Simulation summary

Task: estimate the r2SCAN result for monoclinic Sc6Se2S in No. 14.
Answer: volume per atom 21 Å³/atom

Q: What does r2SCAN give for hexagonal Sc4SbS3 in No. 194?
A: The heat of formation is -1.8 eV atom⁻¹.